Task: estimate the PBEsol ΔSCF on r2SCAN+rVV10 geometries result for a surface Ru atom (bonded to 6 Al and 4 Ru, and to 2 C of the adsorbate; 0.2 Å above the adsorbate-free surface's top heavy atom; one of 2 alike) beside intact adsorbed Cr(CO)6 on bare RuAl(110) (coverage 1.00 per nm²) (remark: its lab check passed, but had no case like this; its calibration, in a metal, may not carry over; at best metastable, as a reacted form is lower).
Answer: Ru 3d5/2 XPS peak position on a Fermi-referenced binding-energy scale calibrated with one measured line 279.20 eV